Simulation summary

At the GGA-PBEsol level, CdHg3S4 (R3m, #160) shows a bulk modulus B of 61 GPa. At the MACE-MPA-0 (machine-learned potential) level, Sr2GeO2S2 (C2/m) shows a bulk modulus B of 63 GPa. According to r²SCAN, Zr4C2PSe (P-6m2, #187) has a bulk modulus B of 169 GPa. At the r²SCAN level, Mg2SSe (P3m1, #156) shows a bulk modulus B of 55 GPa.